{"compound": "Sc2HfPd", "space_group": "P4/mmm", "method": "PBEsol", "compression modulus [GPa]": 96}
{"compound": "Hf2S2SeTe", "space_group": "P3m1", "method": "rVV10", "compression modulus [GPa]": 34}
{"compound": "LiAg3TiSe4", "space_group": "P-43m", "method": "LDA+U", "compression modulus [GPa]": 39}
{"compound": "RbBe4As3", "space_group": "P4/mmm", "method": "PBEsol", "compression modulus [GPa]": 49}
{"compound": "Li3Lu3Zn2Ag", "space_group": "P-62m", "method": "SevenNet-l3i5 (machine-learned potential)", "compression modulus [GPa]": 53}
{"compound": "K2NaLiZn2S4", "space_group": "C222", "method": "PBEsol", "compression modulus [GPa]": 30}
{"compound": "Sc2IrCu", "space_group": "Fm-3m", "method": "PET-OMAD-S (machine-learned potential)", "compression modulus [GPa]": 129}
{"compound": "FrNa2AsS4", "space_group": "I-42m", "method": "PET-MAD-S 1.6 (machine-learned potential)", "compression modulus [GPa]": 24}
{"compound": "Hf3Mn2Pd", "space_group": "P4/mmm", "method": "PBEsol", "compression modulus [GPa]": 176}
{"compound": "Ca3Pb6BiSb2", "space_group": "C2/m", "method": "PBEsol", "compression modulus [GPa]": 47}
{"compound": "PtNiCu2", "space_group": "I-4m2", "method": "PBEsol", "compression modulus [GPa]": 213}
{"compound": "Al5P4As", "space_group": "I-4m2", "method": "PET-OMAD-S (machine-learned potential)", "compression modulus [GPa]": 80}
{"compound": "GaAsS3Se", "space_group": "P1", "method": "PBEsol", "compression modulus [GPa]": 20}
{"compound": "Ti6Rh2Mn3Co", "space_group": "I4mm", "method": "r2SCAN", "compression modulus [GPa]": 201}
{"compound": "Mo6BGe2", "space_group": "P-31m", "method": "PET-MAD-S 1.6 (machine-learned potential)", "compression modulus [GPa]": 143}
{"compound": "Nb2Pb", "space_group": "I4/mmm", "method": "HSE06", "compression modulus [GPa]": 157}
{"compound": "ε-Fe2N-type V2C", "method": "SOGGA11", "compression modulus [GPa]": 220}
{"compound": "HfTiNiSi3", "space_group": "Amm2", "method": "MACE-MPA-0 (machine-learned potential)", "compression modulus [GPa]": 130}
{"compound": "La2GaSe", "space_group": "R-3m", "method": "PBEsol", "compression modulus [GPa]": 62}
{"compound": "MgAl2HfN4", "space_group": "P2/m", "method": "PBEsol", "compression modulus [GPa]": 230}
{"compound": "Hf2WN3", "space_group": "I4/mmm", "method": "PBEsol", "compression modulus [GPa]": 299}
{"compound": "TiSnO4", "space_group": "I-4m2", "method": "PBEsol", "compression modulus [GPa]": 178}
{"compound": "RuPdGaAl", "space_group": "F-43m", "method": "HSE06", "compression modulus [GPa]": 201}
{"compound": "Zr6Ti4CuAg", "space_group": "I4/mmm", "method": "MACE-MPA-0 (machine-learned potential)", "compression modulus [GPa]": 103}
{"compound": "BaCaSiBi", "space_group": "Pmmm", "method": "PBEsol", "compression modulus [GPa]": 38}
{"compound": "ZrGeO4", "space_group": "I-4m2", "method": "SevenNet-l3i5 (machine-learned potential)", "compression modulus [GPa]": 162, "observed": "ZrGeO4 (I41/a): bulk modulus 238 GPa"}
{"compound": "NbRuRhCu", "space_group": "Pmmm", "method": "HSE06", "compression modulus [GPa]": 246}
{"compound": "HfNb2C2N", "space_group": "P3m1", "method": "PET-OMat-S (machine-learned potential)", "compression modulus [GPa]": 258}
{"compound": "Sn3TeS3Se2", "space_group": "Cm", "method": "rVV10", "compression modulus [GPa]": 34}
{"compound": "Au4Cu3", "space_group": "I4/mmm", "method": "EAM (force field)", "remark": "doubtful: it relaxed to a cell whose proportions differ from the given one's by over 8%", "compression modulus [GPa]": 145}
{"compound": "BaNiBr6", "space_group": "R-3m", "method": "HSE06", "compression modulus [GPa]": 10}
{"compound": "MoCoAl2", "space_group": "P4/mmm", "method": "PBEsol", "remark": "not the ground state; doubtful", "compression modulus [GPa]": 185}